First-principles data

crystal & symmetry & theory & remark & energy of formation [eV per atom] \\
\hline
PuTl3 & Pm-3m & PET-OMat-S (machine-learned potential) & - & -0.1 \\
Na$_{2}$MgGeS$_{4}$ & #121 & PBEsol & - & -1.0 \\
Ba$_{5}$SrLa$_{2}$In$_{8}$ & #139 & r2SCAN+SOC & doubtful: it includes the strain energy of another functional's geometry & -0.6 \\
Ni$_{3}$Co$_{4}$Pt$_{3}$ & #156 & vdW-DF2 & - & 0.0 \\
TaTiNb$_{5}$Pd & #71 & PET-MAD-S 1.6 (machine-learned potential) & - & 0.0 \\
MnAu$_{9}$Co$_{2}$ & #123 & r2SCAN & doubtful: it includes the strain energy of another functional's geometry & 0.1 \\
Zr$_{2}$Zn$_{3}$Ga & #69 & MACE-MPA-0 (machine-learned potential) & - & -0.4 \\
VCrFe & P4/nmm & PBEsol & - & -0.1 \\
V2Pt2S6TeSe & P1 & rVV10 & - & -0.6 \\
In$_{2}$GeSTe$_{2}$ & #156 & optPBE-vdW & - & -0.3 \\
Hf2TaWC4 & C2/m & PBEsol & - & -0.7 \\
Cd$_{6}$HgTe$_{7}$ & #160 & r2SCAN & - & -0.5 \\